First-principles data

r2SCAN+SOC gives CuAuSn [F-43m, No. 216] a cell volume per atom of 18.8 Å³/atom.
HSE06 gives a (010)-oriented surface of TiMo2NbC4 [C2/m, No. 12] (t_film = 7.7 Å) an electronic density of states near the Fermi level (within about 0.2 eV) of 0.362 states/eV per atom.
HSE06 gives RhCu5 [Cmmm, No. 65] (remark: doubtful: it includes the strain energy of another functional's geometry) a heat of formation of 0.01 eV atom⁻¹.
r2SCAN predicts that S_Te (site 1 of 2) in Y8SbTe4Se3 [R-3m, No. 166] (on 1 of 8 sublattice sites) has a lattice parameter a of 8.440 Å, a lattice constant c of 20.86 Å, an average nearest-neighbor distance at the 6-coordinate dopant site of 2.831 Å and a relative change in volume per atom of -2.230 %.
MACE-MPA-0 (machine-learned potential) gives an ultrathin sheet of FeCoPI [Pmm2, No. 25] (1L) (remark: doubtful: it includes the strain energy of another functional's geometry) a heat of formation of 0.07 eV atom⁻¹.
rev-vdW-DF2 predicts that a sheet of Hf3S4Te2 [C2/m] (2 layers) has an electronic density of states near the Fermi level (within about 0.2 eV) of 0.165 states/eV per atom.
HSE06 gives TiNiCo2Al10 [I4/mmm, No. 139] (remark: doubtful: it includes the strain energy of another functional's geometry) an enthalpy of mixing ΔH_mix from the P4/mmm end members TiCoAl5 and NiCoAl5 of 27.11 meV/atom.
PBEsol gives Ir4Rh5Ni [P4/mmm, No. 123] a K0 of 322 GPa.
vdW-DF3-opt1 gives ZnHgV2O7 [C2, No. 5] (remark: doubtful: it includes the strain energy of another functional's geometry) an enthalpy of mixing ΔH_mix from the C2/m end members Zn2V2O7 and Hg2V2O7 of -5.349 meV/atom.
PBEsol gives a (311)-oriented surface of BaB6 [Pm-3m, No. 221] (t_film = 6.4 Å) a surface energy per unit area of 2.44 J/m².
r2SCAN predicts that a neutral P-on-Ag antisite in RbKAgP [Amm2] (32-atom cell, from the pure elements) has a formation energy of 0.75 eV.
PBEsol gives a (100) thin film of CdCoOS (roughly 11 angstroms thick, using the ordered phase's crystallographic axes) an electronic density of states near the Fermi level (within about 0.2 eV) of 0.563 states/eV per atom, a degree of spin polarisation around EF of -46.32 % and a largest atomic spin magnetic moment of 2.085 μB.